Formula; System; Method; Remark; Highest occupied level of the slab's upper half (relative to vacuum) [eV]; Lowest unoccupied level of the slab's upper half (relative to vacuum) [eV]
Ge(111)–H (one H per surface Ge) after uptake of 2.4 O per nm²; 1.25 nm² slab cell; HSE06//r2SCAN+rVV10; r2SCAN+rVV10 missed its lab check on level shifts; -4.90; -3.76
β-Si₃N₄(101̄0) with 4.5 × 10¹⁴ H atoms/cm² adsorbed on the previously clean surface; 1.32 nm² slab cell; r2SCAN+rVV10; a rebuilt layer, which a real surface needn't reach; -5.22; -2.20
4H-SiC(112̄0) with 14.9 HF nm⁻² adsorbed on the initially clean surface; 1.07 nm² slab cell; r2SCAN+rVV10; "a rebuilt layer, which a real surface needn't reach; this method missed its lab check on level shifts"; -6.90; -3.42
(101̄0) surface of AlN, capped with one NH₂ per top-layer Al and one H per top-layer N, in which 4.3 NH₂ per nm² have been replaced by Br; 0.93 nm² slab cell; HSE06//r2SCAN+rVV10; -; -6.87; -1.43
hydroxylated α-Al2O3(1-102), with 4.1 terminal OH and 4.1 bridging OH per nm², after replacing 8.2 OH per nm² by Br; 1.22 nm² slab cell; HSE06//r2SCAN+rVV10; "a rebuilt layer, which a real surface needn't reach; the starting surface has a lower form"; -7.89; -2.57
initially bare InP(110), after adsorbing 4.1 Br per nm²; 1.47 nm² cell; HSE06//r2SCAN+rVV10; "a rebuilt layer, which a real surface needn't reach; r2SCAN+rVV10 missed its lab check on level shifts"; -6.36; -4.84